DFT results

Si–Cl bond-breaking reaction in water between HF and the Si(SiH3)3–Cl cluster model of halogen-etched Si, 4 further explicit waters, etchant at 1 mol/L, associative path by ωB97M-V/C-PCM//B3LYP-D4 (remark: this method missed its lab check; the change with temperature is unreliable) → common logarithm of the transition-state theory (TST) rate per bond per second in 1 molar etchant at 80 °C 4.2
the aqueous cleavage of the Hf-O bond of Hf(OH)3-OTi(OH)3 (a cluster model of doped or mixed HfO2) by HCl, 3 further explicit waters, etchant at 1 mol/L, its parts already together, a path on which the metal first binds the new group by ωB97M-V/C-PCM//B3LYP-D4 (remark: this method missed its lab check; the change with temperature is unreliable; the metal has fewer neighbors than in many solids, so may react far more easily than its film; the metal may hold too few waters; ωB97M-V's barriers on metals are below measured ones; forms with a further bridge, which can be much lower, were left out) → log10 of the pseudo-first-order Eyring rate constant per bond in s⁻¹ at 80 °C and 1 mol/L preassociated etchant 2.9